Computed values

InP (F-43m) with F on 3.12% of the P sites (6.1×10²⁰ cm⁻³), periodic array of neutral dopants, at the undoped r2SCAN+rVV10 lattice, third-lowest competing form, site symmetry -43m by r2SCAN (remark: not checked against measurements) → relative energy with respect to the preferred configuration with site symmetry mm2 0.69 eV, interatomic distance from F averaged over its first nearest neighbors (1NN) 2.427 Å, F displacement from the substitutional site 0.00 Å